crystal & symmetry & theory & result \\
\hline
Y$_3$Pt$_7$Ge$_2$ & #65 & r2SCAN meta-GGA & ω$_p$ 3.44 eV; v$_F$,rms 4.79 ×10⁵ m/s; bulk resistivity × electron mean free path 21.3 ×10⁻¹⁶ Ω m²; ħω_p,min 2.80 eV; ħω_p (max) 3.81 eV; product of resistivity and electron mean free path along the most favourable axis 17.8 ×10⁻¹⁶ Ω m² \\
Ca$_4$PdN$_2$ & #63 & r2SCAN meta-GGA & energy above hull (E$_{hull}$) 66 meV atom⁻¹; crystal binding energy relative to isolated atoms 3.96 eV atom⁻¹; theoretical density 3.58 g/cm3 \\
Cs$_2$LiCdBr$_5$ & #36 & r2SCAN+rVV10 & nearest-neighbour bond length d(Li–Br) 2.43 Å; nearest-neighbour bond length d(Cd–Br) 2.66 Å; nearest-neighbour bond length d(Cs–Br) 3.49 Å \\
Ba$_2$Sr$_5$Zn & #55 & r2SCAN meta-GGA & nearest-neighbour bond length d(Sr–Zn) 3.48 Å; nearest-neighbour bond length d(Ba–Zn) 3.53 Å; nearest-neighbour Sr–Sr distance 4.13 Å \\
Sc$_3$Zr$_3$TaN$_8$ & #166 & r2SCAN meta-GGA & cell volume per atom 12 Å³ per atom \\
La2ZrN2Se2 & I4/mmm & r2SCAN meta-GGA & ab-plane effective electron mass 0.23 mₑ \\
BaFeO$_3$ & #194 & r2SCAN+U & g(E$_F$) 0.078 per eV per atom \\
silicon & #11 & r2SCAN meta-GGA & elastic stiffness constant C$_{44}$ 56.3 GPa; elastic stiffness constant C$_{55}$ 53.4 GPa; elastic stiffness constant C$_{66}$ 66.7 GPa; elastic stiffness constant C$_{15}$ -6.0 GPa; elastic stiffness constant C$_{25}$ 9.6 GPa; elastic stiffness constant C$_{35}$ 0.9 GPa \\
K$_6$OI$_2$Cl$_2$ & #12 & r2SCAN+rVV10 & E$_{form}$ -1.7 eV atom⁻¹ \\
La$_2$RhBi$_4$ & #115 & r2SCAN+rVV10 & B$_0$ 61 GPa \\
NbFe2Pd9 & P4/mmm & r2SCAN meta-GGA & volume dependence of the magnetic moment, ∂ln m/∂ln V 0.21; B 191 GPa \\
Ba$_2$LaZn$_2$TaO$_8$ & #123 & r2SCAN meta-GGA & nearest-neighbour bond length d(Ta–O) 1.95 Å; nearest-neighbour bond length d(Zn–O) 2.04 Å; nearest-neighbour bond length d(La–O) 2.55 Å; nearest-neighbour bond length d(Ba–O) 2.86 Å \\
Zn$_3$AsI$_2$Cl & #6 & r2SCAN+rVV10 & electron m* at 15° relative to the a–b plane normal 0.26 mₑ; conduction-band effective mass normal to that direction 0.22 mₑ \\
Ni$_3$Mn$_2$Sb(PO$_4$)$_6$ & #1 & r2SCAN+U & number of 3d electrons per nickel atom in filled states 8.1; DOS-weighted average of E − E$_F$ over occupied Ni 3d states -2.52 eV; number of 3d electrons per manganese atom in filled states 4.9; DOS-weighted average of E − E$_F$ over occupied Mn 3d states -3.91 eV; number of 5s electrons per antimony atom in filled states 0.7; DOS-weighted average of E − E$_F$ over occupied Sb 5s states -10.74 eV \\
NiPdZn6 & P4/mmm & r2SCAN meta-GGA & R at λ = 450 nm 58 %; R at λ = 550 nm 52 %; R at λ = 633 nm 49 %; R at λ = 650 nm 50 % \\
Fr$_2$AgSbBr$_6$ & #225 & r2SCAN+rVV10 & francium electric field gradient (V$_{zz}$) 0.00 ×10²¹ V/m²; silver electric field gradient (V$_{zz}$) 0.00 ×10²¹ V/m²; antimony electric field gradient (V$_{zz}$) 0.00 ×10²¹ V/m²; bromine electric field gradient (V$_{zz}$) 30.8 ×10²¹ V/m²; (V$_{xx}$ − V$_{yy}$)/V$_{zz}$ at the Br site 0.00; magnitude of C$_Q$(Br) 230 MHz \\
BaBiSbO6 & P-31c & r2SCAN meta-GGA & number of 5p electrons per barium atom in filled states 5.9; band center ε_5p − E$_{VBM}$ of occupied Ba states -9.69 eV; number of 6s electrons per bismuth atom in filled states 1.0; band center ε_6s − E$_{VBM}$ of occupied Bi states -8.36 eV; number of 6p electrons per bismuth atom in filled states 1.1; band center ε_6p − E$_{VBM}$ of occupied Bi states -3.42 eV \\
C4H7GaO8 & Ibam & HSE06 hybrid DFT & calculated min. direct gap 6.50 eV; calculated E$_{gap}$ with SO coupling 6.43 eV \\
YPt2Sn & P63/mmc & r2SCAN meta-GGA & ρ × λ (worst axis) 26.0 ×10⁻¹⁶ Ω m² \\
Na$_3$PrTm$_2$S$_6$ & #12 & r2SCAN meta-GGA & E$_{form}$ -2.1 eV atom⁻¹ \\
Sr6Ir2In & Immm & r2SCAN meta-GGA & ω$_p$ 1.69 eV; v$_F$,rms 3.27 ×10⁵ m/s; bulk resistivity × electron mean free path 63.6 ×10⁻¹⁶ Ω m²; ħω_p,min 1.22 eV; ħω_p (max) 2.10 eV; product of resistivity and electron mean free path along the most favourable axis 54.6 ×10⁻¹⁶ Ω m² \\
NbPt$_9$In$_2$ & #123 & r2SCAN meta-GGA & magnitude of C$_Q$(In) 25.2 MHz; maximum indium nuclear quadrupole resonance (NQR) frequency 4.20 MHz \\
Al2(HPO3)3 & P63/m & r2SCAN meta-GGA & number of 3p electrons per aluminum atom in filled states 0.7; band center ε_3p − E$_{VBM}$ of occupied Al states -4.81 eV; number of 1s electrons per hydrogen atom in filled states 1.0; band center ε_1s − E$_{VBM}$ of occupied H states -3.49 eV; number of 3p electrons per phosphorus atom in filled states 1.5; band center ε_3p − E$_{VBM}$ of occupied P states -5.06 eV \\
cerium nickel borocarbide & #139 & r2SCAN meta-GGA & small-sphere absorption in water over the 400–700 nm range 18 μm²/μm³; small-sphere absorption in water over the 700–1350 nm range 6.6 μm²/μm³ \\
Ca$_4$AsSe$_2$Cl & #139 & r2SCAN+rVV10 & ab-plane effective electron mass 0.39 mₑ; electron effective mass along [001] 0.46 mₑ \\
Sr$_2$Cu & #12 & r2SCAN+rVV10 & elastic stiffness constant C$_{11}$ 33.8 GPa; elastic stiffness constant C$_{12}$ 9.9 GPa; elastic stiffness constant C$_{13}$ 10.6 GPa; elastic stiffness constant C$_{22}$ 43.6 GPa; elastic stiffness constant C$_{23}$ 11.6 GPa; elastic stiffness constant C$_{33}$ 18.8 GPa \\
Au$_4$Zn$_5$ & #139 & r2SCAN meta-GGA & nearest-neighbour bond length d(Au–Zn) 2.64 Å \\
Pd$_6$Pt$_2$Cu & #12 & r2SCAN meta-GGA & ρ × λ (worst axis) 8.58 ×10⁻¹⁶ Ω m² \\
Tl$_2$MnScO$_6$ & #1 & r2SCAN meta-GGA & number of 3d electrons per scandium atom in filled states 1.2; band center ε_3d − E$_{VBM}$ of occupied Sc states -4.03 eV; number of 2p electrons per oxygen atom in filled states 5.0; band center ε_2p − E$_{VBM}$ of occupied O states -3.44 eV \\
Ti$_4$C$_3$S & #194 & r2SCAN meta-GGA & B$_0$ 219 GPa \\
Ba$_2$YInO$_5$ & #36 & r2SCAN meta-GGA & m$_e$* along b 0.40 mₑ; electron mass parallel to the a-axis 0.42 mₑ; electron effective mass along [001] 0.47 mₑ \\
Pb$_3$SnCl$_8$ & #5 & r2SCAN+rVV10 & cell volume per atom 28 Å³ per atom \\